Computed values

## LiFeBr2I2 (C2, No. 5)
MACE-MPA-0 (machine-learned potential) results
remark: doubtful: it relaxed to a cell whose proportions differ from the given one's by over 8%
mean atomic volume: 38 Å³ per atom

## lanthanum yttrium selenide La6YSe8 (Fm-3m, No. 225)
PET-OMat-S (machine-learned potential) results
mean atomic volume: 30 Å³ per atom